Within PBEsol, Fe3Ni3AlSb (Amm2) (+0.75% biaxial strain in the (001) plane) is found to have a lattice constant a of 4.151 Å, a lattice parameter b of 5.160 Å, a lattice parameter c of 9.043 Å, a density ρ of 8.443 g cm⁻³, an average distance from each atom to its closest neighbor of 2.478 Å and a d_min(Al–first shell) of 2.537 Å.
Al₂YLaO₆ (P3̄m1) was studied in LDA, where its lattice constant a equals 3.543 Å, its lattice parameter c equals 11.25 Å, its density ρ equals 5.132 g cm⁻³ and its average distance from each atom to its closest neighbor equals 1.930 Å.
Within PBE+D3(BJ), AlB3N4 (Imm2) (at 2 GPa) is found to have a lattice constant a of 2.631 Å, a lattice parameter b of 12.58 Å, a lattice parameter c of 4.697 Å, a density ρ of 2.466 g cm⁻³ and an average distance from each atom to its closest neighbor of 1.496 Å.
W₄NbTaTi₂ (P2/m) ([100] axis strained uniaxially by +1.5%) was studied in PBEsol, where its lattice constant a equals 2.812 Å, its lattice parameter b equals 8.919 Å, its lattice parameter c equals 5.231 Å, its density ρ equals 14.21 g cm⁻³, its average distance from each atom to its closest neighbor equals 2.724 Å and its d_min(Ti–first shell) equals 2.734 Å.